Calculated properties

crystal, case, method, remark, ΔE_B(O 1s) relative to the same site in the perfect lattice [eV], ΔE_B(O 1s) relative to the perfect-crystal O site average [eV], "initial-state component of the oxygen 1s XPS chemical shift, referenced to the same crystallographic site in the defect-free host [eV]", final-state term of the O 1s CLS (referenced to the equivalent site in the defect-free bulk) [eV]
monoclinic HfO2, "Si_Hf-Ta_Hf complex, charge +1, atom: O with 1 Si at 1.70 Å and 3 Hf at 2.37 to 2.79 Å, 1.7 Å from the defect", r²SCAN ΔSCF, such values missed their lab check, 0.57, 0.82, 0.45, 0.12